First-principles data

| Formula | System | Functional | Remark | Result |
|---|---|---|---|---|
| 3L MoSe2 (AbA/BcB/AbA) | sites lettered from the bottom, anions in capitals, doped by two symmetric gates, carriers at 300 K, atoms held fixed, steps are vacuum above minus below, each extrapolated to the plane midway between the outermost atoms | rev-vdW-DF2 | the same calculation in r2SCAN+rVV10 missed its lab check | electrostatic potential difference across the stack at a hole concentration of 3×10¹³ cm⁻² 0.0 mV; electrostatic potential difference across the stack at a hole concentration of 1×10¹³ cm⁻² 0.0 mV; electrostatic potential difference across the stack at a hole concentration of 0.3×10¹³ cm⁻² 0.0 mV; electrostatic potential jump in the absence of free carriers 0.0 mV; potential step at an electron density of 0.3×10¹³ cm⁻² 0.0 mV; potential step at an electron density of 1×10¹³ cm⁻² 0.0 mV |
| 4-layer stack of BN in Ab Bc Ca Ab stacking | sites lettered from the bottom, anions in capitals, doped by two symmetric gates, carriers at 300 K, atoms held fixed, steps are vacuum above minus below, each extrapolated to the plane midway between the outermost atoms | rev-vdW-DF2 with spin-orbit coupling | the same calculation in r2SCAN+rVV10 missed its lab check | electrostatic potential difference across the stack at a hole concentration of 3×10¹³ cm⁻² 21.1 mV; electrostatic potential difference across the stack at a hole concentration of 1×10¹³ cm⁻² 145.7 mV; electrostatic potential difference across the stack at a hole concentration of 0.3×10¹³ cm⁻² 325.7 mV; electrostatic potential jump in the absence of free carriers 415.6 mV |